{"compound": "calcite CaCO₃", "system": "neutral O vacancy, 40-atom cell, from the pure elements", "method": "DFT-PBEsol", "formation enthalpy [eV]": 4.99}